{"compound": "rhombohedral ordered K1.5Rb0.5Se0.5Te0.5", "space_group": "No. 160", "method": "RPA@r²SCAN", "enthalpy of mixing ΔH_mix from the R-3m end members Rb4SeTe and K4SeTe [meV per atom]": 0.727}